Simulation summary

O5RuSr2 (C2/c) | HSE06 | formation enthalpy: -1.94 eV atom⁻¹
Ba4CoFeN4 (P2_1/m) | r2SCAN | formation enthalpy: -0.58 eV atom⁻¹
Fe3GeNb4 (Im-3m) | r2SCAN | formation enthalpy: -0.04 eV atom⁻¹
CrMgN2 (Pna2_1) | r2SCAN | formation enthalpy: -0.82 eV atom⁻¹
Bi2FeO5 (P-1) | r2SCAN+U+rVV10 | formation enthalpy: -1.37 eV atom⁻¹
Be2Ni (Cmcm) | r2SCAN | formation enthalpy: -0.34 eV atom⁻¹
SeTa (R-3m) | r2SCAN+rVV10 | formation enthalpy: -0.69 eV atom⁻¹
TiCu4As2P2 (P-3m1) | r2SCAN+rVV10 | formation enthalpy: -0.34 eV atom⁻¹
Rh2RuTe6 (Pbca) | r2SCAN+rVV10 | formation enthalpy: -0.43 eV atom⁻¹
Ti2RuO6 (P21/c) | r2SCAN | formation enthalpy: -2.59 eV atom⁻¹
MnN4NiTi2 (I-4m2) | r2SCAN | formation enthalpy: -1.07 eV atom⁻¹
CoCu2O5Sb (P2_1/c) | r2SCAN+U+rVV10 | formation enthalpy: -1.12 eV atom⁻¹
CoMnO3 (R-3) | r2SCAN | formation enthalpy: -1.75 eV atom⁻¹
Si5Y (P-1) | r2SCAN | formation enthalpy: -0.27 eV atom⁻¹
F8Mn3Pd (P2) | r2SCAN+U | formation enthalpy: -2.57 eV atom⁻¹
MoO5W (P-1) | r2SCAN+rVV10 | formation enthalpy: -2.23 eV atom⁻¹